Computed values

SiO2(101) (α-cristobalite, 4.9 Si–CH3 nm⁻²), Cl atom (bonded to C of the surface) of reacted Cl2 (split into CH3Cl (with CH3 from the slab, with no bond to the surface) and Cl (on Si)), surface coverage 0.61 nm⁻² by r2SCAN ΔSCF on r2SCAN+rVV10 geometries (remark: its lab check passed, but had no case like this; other products may be lower) => Cl 2p3/2 core-level binding energy (CLBE, from the surface's pre-adsorption vacuum level, aligned to one measured peak) 205.10 eV
pristine Ru(0001), Cl atom (in Cl3OW; bonded to W, and to 2 Ru of the surface) of reacted WOCl4 (split into Cl3OW (on Ru) and Cl (on Ru)), surface coverage 0.99 nm⁻² by RPBE ΔSCF on r2SCAN+rVV10 geometries (remark: its lab check passed, but had no case like this; other products may be lower) => binding energy of the Cl 2p3/2 photoemission line (zero at the Fermi level, calibrated using one measured line) 198.75 eV
pristine Mo(110), Cl atom (in Cl3Hf; bonded to Hf, and to Mo of the surface; one of 2 alike) of the adsorbed product of the step HfCl4 → HfCl3* + Cl*, surface coverage 0.89 nm⁻² by r2SCAN ΔSCF on r2SCAN+rVV10 geometries (remark: its lab check passed, but had no case like this; the product may have lower forms) => binding energy of the Cl 2p3/2 photoemission line (zero at the Fermi level, calibrated using one measured line) 199.20 eV
hydroxyl-terminated α-Al2O3(0001) at a bridging OH coverage of 15.3 nm⁻², Cl atom (in ClH2Si; bonded to Si; accepting an H bond from O) of the adsorbed product of the step O-H* + SiH2Cl2 → O-SiH2Cl* + HCl, surface coverage 0.73 nm⁻² by PBEsol ΔSCF on r2SCAN+rVV10 geometries (remark: its lab check passed, but had no case like this; the product may have lower forms) => Cl 2p3/2 core-level binding energy (CLBE, from the surface's pre-adsorption vacuum level, aligned to one measured peak) 204.27 eV
pristine Cu(111), Cl atom (bonded to 3 Cu of the surface; one of 3 alike) of the adsorbed product of the step MoCl3* → MoCl2* + Cl* (earlier: MoCl5 dissociates at its bond to Cl, then the fragment gives Cl to the face), surface coverage 1.14 nm⁻² by r2SCAN ΔSCF on r2SCAN+rVV10 geometries (remark: its lab check passed, but had no case like this; the product may have lower forms) => binding energy of the Cl 2p3/2 photoemission line (zero at the Fermi level, calibrated using one measured line) 198.30 eV
pristine Ir(111), Cl atom (in Cl2Si; bonded to Si) of reacted Si2Cl6 (split into Cl2Si (on Ir), Cl3Si (on Ir) and Cl (on Ir)), surface coverage 0.98 nm⁻² by PBEsol ΔSCF on r2SCAN+rVV10 geometries (remark: its lab check passed, but had no case like this; other products may be lower) => binding energy of the Cl 2p3/2 photoemission line (zero at the Fermi level, calibrated using one measured line) 198.85 eV
pristine W(110), Cl atom (bonded to 3 W of the surface) of the adsorbed product of the step MoO2Cl2 → MoO2Cl* + Cl*, surface coverage 0.88 nm⁻² by r2SCAN ΔSCF on r2SCAN+rVV10 geometries (remark: its lab check passed, but had no case like this; the product may have lower forms) => binding energy of the Cl 2p3/2 photoemission line (zero at the Fermi level, calibrated using one measured line) 199.53 eV
Si(100)-(2×1), with one H on each dimer atom, Cl atom (bonded to Si of the surface; one of 2 alike) of reacted Cl2 (split into 2 × Cl (on Si)), coverage 0.85 per nm² by HSE06 ΔSCF on r2SCAN+rVV10 geometries (remark: other products may be lower) => Cl 2p3/2 core-level binding energy (CLBE, from the surface's pre-adsorption vacuum level, aligned to one measured peak) 203.86 eV
hydroxylated monoclinic HfO2 (-111) facet with 2.3 terminal OH and 2.3 μ-OH groups per nm², Cl atom (bonded to Mo, and to Hf of the surface) of intact adsorbed MoO2Cl2, surface coverage 0.76 nm⁻² by HSE06 ΔSCF on r2SCAN+rVV10 geometries (remark: its lab check passed, but had no case like this) => Cl 2p3/2 core-level binding energy (CLBE, from the surface's pre-adsorption vacuum level, aligned to one measured peak) 203.78 eV
(0001)-oriented β-Si3N4 with surface concentrations of 6.0 × 10¹⁴ NH2/cm² and 6.0 × 10¹⁴ NH/cm², Cl atom (in ClH2Si; bonded to Si) of the adsorbed product of the step N-H* + SiH2Cl2 → N-SiH2Cl* + HCl, surface coverage 0.67 nm⁻² by PBEsol ΔSCF on r2SCAN+rVV10 geometries (remark: its lab check passed, but had no case like this; the product may have lower forms) => Cl 2p3/2 core-level binding energy (CLBE, from the surface's pre-adsorption vacuum level, aligned to one measured peak) 204.01 eV
am-InGaZnO4 with a surface OH concentration of 6.9 per nm², Cl atom (in Cl5Si2; bonded to Si; one of 5 alike) of the adsorbed product of the step O-H* + Si2Cl6 → O-Si(SiCl3)Cl2* + HCl (SiCl3 = trichlorosilyl), surface coverage 0.86 nm⁻² by HSE06 ΔSCF on r2SCAN+rVV10 geometries (remark: its lab check passed, but had no case like this; one small patch, and a learned potential made the glass; the surface is metastable, as it has a lower form; the product may have lower forms) => Cl 2p3/2 core-level binding energy (CLBE, from the surface's pre-adsorption vacuum level, aligned to one measured peak) 205.15 eV